Compound & Symmetry & Functional & Result \\
\hline
K2Hg(SeO3)2 & R-3m, No. 166 & r²SCAN & electrons per atom (filled shells, K 3p) 6.0; band centre from the valence band top (filled shells, K 3p) -11.77 eV; electrons per atom (filled shells, Hg 5d) 9.9; band centre from the valence band top (filled shells, Hg 5d) -4.73 eV; electrons per atom (filled shells, Se 4p) 2.2; band centre from the valence band top (filled shells, Se 4p) -4.64 eV \\
Ni15AlSi4 & P4/mmm, No. 123 & r²SCAN & electrons per atom (filled shells, Ni 3d) 8.9; band centre from the Fermi level (filled shells, Ni 3d) -2.17 eV; electrons per atom (filled shells, Al 3p) 2.4; band centre from the Fermi level (filled shells, Al 3p) -4.40 eV; electrons per atom (filled shells, Si 3p) 3.0; band centre from the Fermi level (filled shells, Si 3p) -5.12 eV \\
K2CoBr2F2 & C2/m & r2SCAN+U & electrons per atom (filled shells, K 3p) 6.0; band centre from the valence band top (filled shells, K 3p) -11.58 eV; electrons per atom (filled shells, Co 3d) 7.2; band centre from the valence band top (filled shells, Co 3d) -2.62 eV; electrons per atom (filled shells, Br 4p) 5.7; band centre from the valence band top (filled shells, Br 4p) -1.34 eV \\
GeSi3O8 & P3221, No. 154 & r²SCAN & electrons per atom (filled shells, O 2p) 5.2; band centre from the valence band top (filled shells, O 2p) -2.46 eV \\